{"formula": "SiH3CH3* → CH3* + SiH3* step on a mixed Co/Si-terminated CoSi(100) slab carrying 2.6 co-adsorbed acac per nm²", "case": "1.56 nm² cell, acac: acetylacetonate", "xc": "optB88-vdW//rev-vdW-DF2", "remark": "the same calculation in rev-vdW-DF2 missed its lab check on clean surfaces' barriers; no saddle, and the path may rise further", "peak energy of the proposed reaction pathway with respect to the adsorbed reactant [eV]": 1.30, "maximum of the proposed path's energy profile (separately adsorbed products set to zero) [eV]": 0.50, "highest energy on the proposed pathway, relative to the vapor-phase reactant [eV]": 0.83}
{"formula": "amorphous multicomponent oxide with In, Ga and Zn cations in a mole ratio of 5:1:6", "case": "In atom (bonded to 6 O; 2.52 Å from the defect) at interstitial H (charge -1; as a hydroxyl; nearest metals Zn at 2.2 Å, Zn at 2.4 Å, In at 2.5 Å, Zn at 2.7 Å and In at 2.7 Å)", "xc": "HSE06 on r²SCAN geometries", "remark": "such values missed their lab check, which had only other elements; a learned potential made the glass; it may ionize in a larger cell; metals trap two of the electrons, and in HSE06 such forms are almost never as stable as charge +1", "indium-115 quadrupolar coupling C_Q [MHz]": 165}
{"formula": "CoSi2(111) (bare, Si-Co-Si termination)", "case": "surface Si atom (bonded to 3 Co and 2 Si, and to Cl of the adsorbate; level with the adsorbate-free surface's top heavy atom) beside reacted SnCl4 (split into Cl2Sn (on Co and Si) and 2 × Cl (on Co and Si)), coverage = 0.91/nm2", "xc": "PBEsol ΔSCF on r²SCAN+rVV10 geometries", "remark": "its lab check passed, but had no case like this; other products may be lower", "Si 2p3/2 core-level binding energy (CLBE, Fermi-level reference, aligned to one measured peak) [eV]": 99.84, "EB(Si 2p3/2) − EB(substrate Si 2p3/2) [eV]": 0.27}
{"formula": "OH-terminated m-HfO2(-111) (terminal OH: 2.3 nm⁻², bridging OH: 2.3 nm⁻²)", "case": "N atom (bonded to C and Mo; one of 2 alike) of intact adsorbed Mo(NtBu)2(NMe2)2, coverage = 0.57/nm2", "xc": "PBEsol ΔSCF on r²SCAN+rVV10 geometries", "remark": "not checked against measurements", "core-level N 1s binding-energy shift (relative to N bonded to C and Mo in gaseous Mo(NtBu)2(NMe2)2) [eV]": -0.02}
{"formula": "F_O in amorphous In-Ga-Zn-O (In:Ga:Zn = 1:1:2)", "case": "O site originally coordinated by Ga (1.83 Å) and three Zn (1.95, 1.97 and 2.05 Å)", "xc": "DFT-r2SCAN", "remark": "a learned potential made the glass; not checked against measurements; one site in one model", "Fermi level, counted upwards from the conduction band minimum, at which the ion takes two electrons and parts into a neutral O vacancy and a distant ion (charge +1) [eV]": 0.50}
{"formula": "zircon-type HfSiO4", "case": "Si–Ti complex (Si_Hf–Ti_Hf), charge +1, spin 1/2, about C1 symmetry, nucleus: Ti with 7 O at 1.88 to 2.17 Å, part of the defect, 5.41 Å from the atom with the most spin", "xc": "DD-PBE0 on HSE06 geometries", "atomic spin population (Voronoi partitioning) [electrons]": -0.001}
{"formula": "C", "sg": "Fd-3m", "case": "H_i at the Lomer dislocation, Burgers vector 1/2⟨110⟩, line along ⟨110⟩, glide plane (001), core structure: 5/7 ring, one defect per 10.1 Å of line", "xc": "DFT-r2SCAN", "remark": "this method missed its lab check in Si; the crystal between the cell's cores is strongly sheared", "segregation energy to the dislocation with EF at VBM + 0.05 eV, sign chosen so that positive means attraction [eV]": 3.22, "segregation energy to the dislocation with EF at VBM + 3.5 eV, sign chosen so that positive means attraction [eV]": 4.84}
{"formula": "hydroxylated wurtzite ZnO(0001) with 5.6×10¹⁴ cm⁻² bridging OH groups", "case": "reaction OH* + H2S → SH* + H2O (surface group's replacement), 1.08 nm² supercell", "xc": "r²SCAN+rVV10", "remark": "not checked against measurements; the polar slab has an unscreened field", "binding energy before reaction (negative if bound) [eV]": -0.45, "reaction energy for the lowest-energy site found, between separated reactants and separated products [eV]": -0.61}